| compound | space group | method | bulk modulus B [GPa] |
|---|---|---|---|
| Nb5Sn | Cmmm | r2SCAN | 169 |